Simulation summary

When wurtzite Ga0.75Sc0.25N alloyed with In at 2.08% of the cation sites (unstressed, one Ga35Sc12InN48 SQS, uniform polarity inversion across the flat-layer hexagonal state) is calculated with r2SCAN+rVV10, the transition-state volume per cation is 23.23 Å³, the axial ratio c/a at the transition state is 1.338 and the computed E_gap (at the transition state) is 1.98 eV.
When wurtzite AlN co-doped with Ca (16.7% of cation sites) and Zr (16.7% of cation sites) (cell and ions relaxed to zero stress, single Al32Ca8Zr8N48 SQS cell) is calculated with r2SCAN+rVV10, the volume/cation is 24.35 Å³, the c/a ratio is 1.557 and the mean internal coordinate u is 0.3902.
When polar orthorhombic (Pca21) HfO2 with La on 6.25% of the cation sites, Gd on 6.25% of the cation sites and compensating vacancies on 3.12% of the O sites (stress-free, one quasi-random Hf28La2Gd2O62 cell) is calculated with r2SCAN+rVV10, the volume/cation is 34.27 Å³ and the average polar distortion amplitude per anion, measured from the fluorite positions is 0.226 Å.
We ran r2SCAN+rVV10 on P42/nmc-phase Hf0.5Zr0.5O2 (tetragonal) (epitaxially strained to the (001) plane of the polar phase at -3% biaxial strain, in its own lowest-energy orientation, single Hf16Zr16O64 SQS) and found that its volume/cation is 32.59 Å³ and its half the trace of the in-plane stress tensor (tensile positive) is -9.2 GPa.